amorphous silicon-boron (91 at.% Si and 9 at.% B, 2.336 g/cc) by r²SCAN+rVV10 (remark: a learned potential made the glass) → scalar pressure P -0.6 GPa
a-Si0.429C0.238N0.333:H (16 at.% H, 2.019 g/cc) by r²SCAN+rVV10 (remark: a learned potential made the glass) → scalar pressure P -3.0 GPa
amorphous C53H47 at 1.506 g/cm³ by r²SCAN+rVV10 (remark: a learned potential made the glass) → scalar pressure P 2.3 GPa
a-B0.059C0.941:H (15 at.% H, 1.950 g/cc) by r²SCAN+rVV10 (remark: a learned potential made the glass) → scalar pressure P 0.7 GPa
a-Si0.506C0.494:H (17 at.% H, 1.916 g/cc) by r²SCAN+rVV10 (remark: a learned potential made the glass) → scalar pressure P -4.5 GPa
amorphous silicon-boron-carbon (36 at.% Si, 58 at.% B and 6 at.% C, 2.074 g/cc) by r²SCAN+rVV10 (remark: a learned potential made the glass) → scalar pressure P -6.1 GPa
amorphous B73H27 at 2.136 g/cm³ by r²SCAN+rVV10 (remark: a learned potential made the glass; the glass is under strong stress; the alloy has partly unmixed) → scalar pressure P 13.8 GPa
a-Si0.634B0.085C0.28:H (18 at.% H, 1.902 g/cc) by r²SCAN+rVV10 (remark: a learned potential made the glass) → scalar pressure P -3.7 GPa